Formula & Symmetry & Theory & PDOS(E$_F$) of tantalum 5d orbitals per eV per atom of Ta & PDOS(E$_F$) of niobium 4d orbitals per eV per atom of Nb \\
\hline
Nb$_5$Ta$_7$ & Cmmm & r2SCAN & 1.12 & 1.15 \\